| Formula | Space group | Method | Result |
|---|---|---|---|
| orthorhombic CaYAg3 | #63 | r2SCAN | mean Bader basin volume (Ca) 16.0 Å³; mean Bader basin volume (Y) 17.5 Å³; mean Bader basin volume (Ag) 28.7 Å³ |
| triclinic CaEuP2O7 | #2 | r2SCAN | magnetisation 0.56 T |
| SrAg2Ga2 | I4/mmm | r2SCAN | field gradient Vzz (Ga) -3.87 ×10²¹ V/m²; field gradient's asymmetry (Ga) 0.00; quadrupole coupling size (Ga) 16.0 MHz; highest NQR line (Ga) 8.00 MHz |
| monoclinic CsCuInCl6 | #5 | r2SCAN+rVV10 | volume 31 Å³ per atom |
| orthorhombic AuScSnS3 | #63 | r2SCAN | electrons per atom (filled shells, Au 5d) 9.5; band centre from the valence band top (filled shells, Au 5d) -4.28 eV; electrons per atom (filled shells, Sc 3d) 1.6; electrons per atom (filled shells, Sn 5s) 1.8; band centre from the valence band top (filled shells, Sn 5s) -6.06 eV; electrons per atom (filled shells, Sn 5p) 1.8 |
| tetragonal LuBiO4 | #88 | r2SCAN | hole mass (in the ab plane) 3.8 m_e; hole mass (along c) 3.5 m_e |
| K2PtO3 | P63/mcm | r2SCAN | hole mass (in the ab plane) 14 m_e; hole mass (along c) 1.1 m_e |
| orthorhombic ScFe2SiC | #63 | r2SCAN | elastic constant (C44) 66.5 GPa; elastic constant (C55) 112 GPa; elastic constant (C66) 73.4 GPa |
| cubic ZnCr2Se2S2 | #216 | r2SCAN | mean electron mass 1.00 electron masses |
| ziesite (copper(II) pyrovanadate) | - | r2SCAN | quadrupole coupling size (V) 4.14 MHz; highest NQR line (V) 0.872 MHz |
| tetragonal Y2SnGe2 | #127 | r2SCAN | electrons per atom (filled shells, Ge 4s) 1.4; band centre from the Fermi level (filled shells, Ge 4s) -8.96 eV; electrons per atom (filled shells, Ge 4p) 2.9; band centre from the Fermi level (filled shells, Ge 4p) -3.23 eV |
| monoclinic BaSnI4 | #12 | r2SCAN+rVV10 | energy of formation -1.2 eV per atom |